DFT results

hydrogen–magnesium neutral-atom pair in isolation, lowest electronic state found, classical scattering, repulsive part of the potential, vs. center-of-mass energy by scalar-relativistic MP2 (remark: not checked against measurements) -> momentum-transfer cross section (at 100 eV) 0.563 Å², momentum-transfer cross section (at 300 eV) 0.205 Å², momentum-transfer cross section (at 1000 eV) 0.0579 Å²
an isolated pair of neutral S and I atoms, lowest electronic state found, classical scattering by the repulsive part of the potential, by centre-of-mass energy by scalar-relativistic MP2 (remark: not checked against measurements) -> momentum-transfer cross section (at 100 eV) 4.60 Å², momentum-transfer cross section (at 300 eV) 2.72 Å², momentum-transfer cross section (at 1000 eV) 1.37 Å²
sulfur–hafnium neutral-atom pair in isolation, lowest electronic state found, classical scattering, repulsive part of the potential, vs. center-of-mass energy by scalar-relativistic MP2 (remark: not checked against measurements; less sure, as one determinant describes the pair poorly) -> momentum-transfer cross section (at 100 eV) 4.01 Å², momentum-transfer cross section (at 300 eV) 2.48 Å², momentum-transfer cross section (at 1000 eV) 1.30 Å²
cobalt–indium neutral-atom pair in isolation, lowest electronic state found, classical scattering, repulsive part of the potential, vs. center-of-mass energy by scalar-relativistic MP2 (remark: not checked against measurements; less sure, as one determinant describes the pair poorly; far from CCSD(T), as second order isn't enough) -> momentum-transfer cross section (at 100 eV) 4.39 Å², momentum-transfer cross section (at 300 eV) 2.72 Å²